Q: What does r²SCAN give for a vacancy of Al in θ-Al2O3 (C2/m) (on the Al site with 4 O neighbours at a mean 1.77 Å, net spin 3 μB at charge 0 and 2 μB at charge -1) (remark: the spin is unsure; this method missed its lab check)?
A: The (0/-1) defect level above the top of the valence band is 0.46 eV and the (0/-1) defect level below the bottom of the conduction band is 5.11 eV.

Task: estimate the r²SCAN result for a Ga atom (bonded to 4 O; 3.47 Å from the defect) at interstitial H (charge -1; as a hydroxyl; nearest metals Ga at 2.4 Å, Zn at 2.4 Å, Ga at 2.5 Å, Ga at 2.5 Å and In at 2.8 Å) in amorphous In-Ga-Zn oxide (In:Ga:Zn = 1:4:1) (remark: such values missed their lab check; a learned potential made the glass; metals trap two of the electrons, and in HSE06 such forms are almost never as stable as charge +1).
Answer: ⁷¹Ga NMR quadrupolar coupling parameter C_Q -18.3 MHz and asymmetry parameter of the nuclear quadrupole interaction 0.30

Task: estimate the r²SCAN result for interstitial chlorine in amorphous gallium zinc oxide (Ga:Zn = 1:1) (average over sites, Fermi energy at the conduction band bottom, with respect to ½Cl₂) (remark: a learned potential made the glass; not checked against measurements).
Answer: formation energy in charge state -1 -1.42 eV

Q: What does r2SCAN+rVV10 give for Pca2₁ HfO₂ with 6.25% Nd on cation sites, compensated by vacancies on 1.56% of O sites (epitaxially strained to the (111) plane of the polar phase at +2% biaxial strain, in its own lowest-energy orientation, single Hf₃₀Nd₂O₆₃ SQS) (remark: not checked against measurements)?
A: The pseudocubic short-axis length is 5.085 angstrom, the intermediate edge length of the pseudocubic cell is 5.115 angstrom and the pseudocubic long-axis length is 5.301 angstrom.

Task: estimate the r²SCAN result for a Ga atom (bonded to 5 O; 3.97 Å from the defect) at an O vacancy holding two H (charge 0; as two H on metals; the missing O was bonded to 2 Ga and 1 Zn; nearest metals Zn at 1.7 Å, Ga at 1.9 Å, Ga at 2.1 Å, Ga at 3.1 Å and Zn at 3.3 Å) in a-In–Ga–Zn–O with cation ratio In:Ga:Zn = 1:2:1 (remark: not checked against measurements; a learned potential made the glass; with the core hole its sign may differ).
Answer: initial-state Ga 1s core-level binding energy shift relative to the Ga average in the defect-free film -0.04 eV and Ga 1s binding energy shift without final-state effects, relative to the same atom in the absence of the defect -0.06 eV

Q: What does GGA-PBEsol give for ZrO₂ in the antipolar Pbca structure, dual-substituted on the cation sublattice with 6.25% Al and 6.25% V (fully relaxed, single Zr₂₈Al₂V₂O₆₄ SQS) (remark: not checked against measurements)?
A: The pseudocubic short-axis length is 4.972 angstrom, the intermediate edge length of the pseudocubic cell is 5.041 angstrom and the pseudocubic long-axis length is 5.200 angstrom.

Q: What does HSE06 + one-dimensional multiphonon theory give for Li on Zn's site next to N on O's site in InGaZnO4 (P2/m) (with its cations ordered, on the O site with 2 Ga + 2 Zn neighbours at a mean 2.03 Å, net spin 1 μB at charge -1 and 0 μB at charge -2) (remark: the pair isn't bound at some charges; from an extrapolated curve; other routes probably dominate; depends on where the coupling is taken; such values missed their lab check badly, and real capture can be far faster)?
A: The direct multiphonon-emission cross section for valence-band hole capture at 300 K, q = -2 is 6.3e-19 cm², the direct multiphonon-emission cross section for valence-band hole capture at 150 K, q = -2 is 9.2e-20 cm², the direct multiphonon-emission cross section for valence-band hole capture at 450 K, q = -2 is 3.5e-18 cm², the hole trapping coefficient at 300 K via direct multiphonon emission, trap charge state -2 prior to capture is 5.1e-12 cm³/s and the Ea(σp) near 300 K, q = -2 before capture is 0.10 eV.

Q: What does GGA-PBEsol give for the band of the bend of SnH bonded to three Si (2 modes per cell) at the reacting site before the step H* + H* → H2(g) (at neighbouring atoms of two dimers in one row (Si-H and Sn-H)) on H-covered Si(001)-2×1 (2.4 nm² cell) (remark: not checked against measurements)?
A: The infrared band strength per cell for out-of-plane polarisation is 0.4 km/mol.

Task: estimate the RPBE result for Rh at the coincidence interface of Cu(111) with β-Si3N4(0001) (one solute atom per 0.50 nm², matched at 9:1 surface cells, rotated by 0°, Si3N4 strained by -0.3% and -0.3%) (remark: not checked against measurements; an idealized interface, with no sites tried inside the Si3N4).
Answer: min E_seg vs. substitutional solute in bulk Cu (E_seg < 0: segregation favored) -0.30 eV

Task: estimate the r2SCAN+rVV10 on rescaled r2SCAN geometries result for He at a vacancy trap on the Ti sublattice of titanium carbide (#225) (He surrounded by 5 Ti and 14 C, with matrix C pushed off the regular sites) (remark: not checked against measurements; the lone vacancy reconstructs, with host C displaced off the lattice sites).
Answer: interstitial He–vacancy binding energy without zero-point correction (positive = attractive) 3.37 eV and trapping energy of interstitial helium at the vacancy (positive if trapping is favourable, including r2SCAN zero-point energy) 3.40 eV

Task: estimate the transition-state theory on ωB97M-V//r2SCAN+rVV10 result for the reaction O-GaMe2* + H2O2 → O-GaMe(OMe)* + H2O (oxidant's insertion; following O-H* + GaMe3 → O-GaMe2* + CH4; the grafted Ga is bonded to one O and one OH of the surface) on hydroxylated β-Ga₂O₃(010) with 5.8 terminal and 5.8 bridging OH/nm² (periodic surface cell, 1.37 nm²) (remark: not checked against measurements).
Answer: log10 of the surface reaction rate constant in s⁻¹, starting from the adsorbed state, at 400 °C 0.3

Q: What does r2SCAN+rVV10 give for a neutral Ge atom on Ga's site in clean (110) surface of GaSb (periodic surface cell, 1.58 nm²)?
A: The Bader charge of Ge in the top atomic layer is -0.02 e, the second-layer Ge Bader charge is 0.05 e, the q_Bader(Ge), third atomic layer is 0.04 e, the net Bader charge of the germanium atom in the fourth atomic layer is 0.06 e and the Ge Bader charge, sixth atomic layer is 0.06 e.

Q: What does RPBE//rev-vdW-DF2 give for the reaction acac* + N2H4* → Hacac* + NH2NH* on Rh(100) (Hacac: acetylacetone (enol), acac: acetylacetonate) (remark: a lower minimum lies just before the saddle)?
A: The Ea relative to separately adsorbed reactants is 0.57 eV.

Task: estimate the PBE0-D3(BJ)//ωB97X-D3(BJ) result for gaseous Fe(CO)3(NCMe) (name: (acetonitrile)tricarbonyliron) (remark: not checked against measurements; the ion may have a lower form).
Answer: AEA with rearrangement upon electron attachment 1.67 eV

Task: estimate the HSE result for a C vacancy near the interface of nitrided SiO2 on the polar faces of 4H-SiC (3.2 Å into the 4H-SiC from interface 2, the C face, (000-1), of 4H-SiC against nitrided SiO2, at a site bonded to 4 Si) (remark: one site in one model; shallow levels aren't counted; includes a wider rearrangement of the stack; the carrier is trapped on other atoms nearby; involves a charge that breaks a bond of the interface's own).
Answer: lowest-formation-energy charge state with the Fermi level at the valence band edge of 4H-SiC 2 e and stable charge state for EF at the 4H-SiC conduction band minimum -2 e

Q: What does PBEsol on HSE06 geometries give for a boron atom occupying a gallium lattice site paired with a manganese atom occupying a gallium lattice site in gallium nitride (charge +2, spin 1, about Cs symmetry, nucleus: Ga with 4 N at 1.94 to 2.02 Å, 3.18 Å from the atom with the most spin, mean of 2 alike) (remark: the isotropic part lacks core polarization)?
A: The A_iso(⁶⁹Ga) is 26.1 MHz and the b(⁶⁹Ga) (axial hf term, A∥ = a + 2b) is 2.01 MHz.

Q: What does RPBE//rev-vdW-DF2 give for the reaction SiH3CH3* → CH3* + SiH3* on Si-terminated CoSi2(111) precovered with 5.4 Co per nm² (1.12 nm² cell) (remark: an adsorbed state may be short-lived; it may split as it lands; only an estimate, as no saddle converged)?
A: The activation energy from the adsorbed reactant is 0.78 eV.

Q: What does r²SCAN give for B on As's site in luzonite Ga3AlAs4 (P-43m) (an ordered alloy)?
A: The number of unpaired electrons (q = -1) is 1, the number of unpaired electrons (q = -2) is 0.0 and the local magnetic moment on the B atom in charge state -1, within its PAW sphere is 0.18 μ_B.

Task: estimate the optB88-vdW//rev-vdW-DF2 result for SiH2I2 adsorbed on Co/Si-terminated CoSi(100) precovered with 0.6 iPr-dad per nm² (1.56 nm² cell, iPr-dad: 1,4-diisopropyl-1,4-diazabutadiene) (remark: the same calculation in rev-vdW-DF2 missed its lab check on clean surfaces; an adsorbed state may be short-lived; it may split as it lands).
Answer: adsorption energy (negative values indicate binding) -2.55 eV

Task: estimate the TASK on r2SCAN geometries result for heavily hafnium-doped ZnO (P63mc, 6.25% of the zinc replaced, 2.6×10²¹ dopant atoms/cm³) (periodic dopant array, charge state q = 0, cell fixed to the undoped r2SCAN lattice, local symmetry 3m, no SOC) (remark: the same calculation in HSE06 missed its lab check; another form is close in energy, and other methods may prefer it).
Answer: optical effective mass for E ∥ c (pure host, rigid bands, equal electron count) 0.639 m_0 and conductivity effective mass perpendicular to c (pristine host, rigid-band model, same electron density) 0.683 m_0

Q: What does PBEsol with a finer k-mesh on r2SCAN+rVV10 geometries give for a shorted capacitor of wurtzite Al0.67Sc0.33N (0001) between Pt(111) electrodes (8 cation planes thick, ordered alloy with zigzag chains of the rarer cation, fcc Pt strained to fit the film, abrupt single-domain model, with Sc in place of all the outermost cations at its top interface) (remark: not checked against measurements)?
A: The excess energy of the P↑ state over the P↓ state is -0.60 J/m^2.

Task: estimate the HISS result for the Cl-decorated V_N near the interface between Al₂O₃ and Al₀.₂₅Ga₀.₇₅N(0001) (in the Al₀.₂₅Ga₀.₇₅N, 1.5 Å away from interface 1 with Al₂O₃, gallium face (0001)) (remark: one site in one model; a metastable level in HSE06; the same calculation in HSE06 missed its lab check).
Answer: energy of the +2/+1 transition level relative to the valence-band edge of Al₀.₂₅Ga₀.₇₅N 4.05 eV and energy of the +1/0 transition level relative to the valence-band edge of Al₀.₂₅Ga₀.₇₅N 3.89 eV

Task: estimate the PBEsol with a finer k-mesh on r2SCAN+rVV10 geometries result for a tetragonal P4mm PbZr₀.₅Ti₀.₅O₃(001) slab between two Ni-terminated NiAl(001) contacts held at the same potential (16 cation planes thick, ending in (Zr,Ti)O2 below and PbO above, ordered alloy, CsCl-type NiAl strained to fit the film, abrupt single-domain model) (remark: not checked against measurements).
Answer: excess energy of the P↑ state over the P↓ state -0.57 J/m^2

Q: What does HSE06-D3(BJ)//r2SCAN+rVV10 give for the reaction Sc* + F* + H2O(g) → Sc(OH)* + HF(g) at a top Sc atom (originally bonded to 5 F) on 5-fold site on the ScF₃(100) surface (1.62 nm^2 surface supercell) (remark: not checked against measurements; includes a rearrangement of the surface)?
A: The reaction energy of the ligand's uptake is 0.53 eV.